DFT results

Formula	System	Method	Remark	Quadrupole coupling C_Q of ¹⁷O [MHz]
amorphous InGaZnO4 with a low mass density of 5.24 g cm⁻³	O atom (bonded to 2 In, 1 Ga and 1 Zn; 2.68 Å from the defect) at an O vacancy holding one H (charge -1; as H on metal; the missing O was bonded to 2 In, 1 Ga and 1 Zn; nearest metals Zn at 1.8 Å, Ga at 1.9 Å, In at 2.0 Å, In at 2.6 Å and In at 3.8 Å)	LAK on r²SCAN geometries	such values missed their lab check; a learned potential made the glass; it may ionize in a larger cell; metals trap two of the electrons, and in HSE06 such forms are almost never as stable as charge +1	2.84